DFT results

r2SCAN meta-GGA predicts that La5GaSn2 (I4/mcm) has a density of states at the Fermi level with spin-orbit coupling of 0.79 per eV per atom. r2SCAN meta-GGA predicts that LaPtAs (P63/mmc) has a density of states at the Fermi level with spin-orbit coupling of 0.20 per eV per atom. r2SCAN meta-GGA gives Sr2Au3ZnGa4 (P-4m2) a density of states at the Fermi level with spin-orbit coupling of 0.40 per eV per atom. r2SCAN meta-GGA gives Nb2Pd9Sb (P4/mmm) a density of states at the Fermi level with spin-orbit coupling of 0.46 per eV per atom. r2SCAN meta-GGA gives La3Ir4Ga7 (C2/m) a density of states at the Fermi level with spin-orbit coupling of 0.49 per eV per atom. r2SCAN meta-GGA gives HfNiZn11 (C2/m) a density of states at the Fermi level with spin-orbit coupling of 0.27 per eV per atom and a binding energy per atom relative to free atoms (SOC included) of 2.22 eV atom⁻¹. r2SCAN meta-GGA gives Ba4LaTa10O30 (Imm2) a density of states at the Fermi level with spin-orbit coupling of 0.10 per eV per atom. r2SCAN meta-GGA predicts that Pt4Au (Immm) has a density of states at the Fermi level with spin-orbit coupling of 1.20 per eV per atom. r2SCAN meta-GGA gives Ce4TiO4Te4 (C2/m) a density of states at the Fermi level with spin-orbit coupling of 0.69 per eV per atom. r2SCAN meta-GGA predicts that Pd5PtAu2 (Pbam) has a density of states at the Fermi level with spin-orbit coupling of 1.13 per eV per atom. r2SCAN meta-GGA gives Rh4AuIn5 (P4/mmm) a density of states at the Fermi level with spin-orbit coupling of 0.35 per eV per atom. r2SCAN meta-GGA gives HfRu2Zn (P4/mmm) a density of states at the Fermi level with spin-orbit coupling of 0.77 per eV per atom and a binding energy per atom relative to free atoms (SOC included) of 5.32 eV atom⁻¹.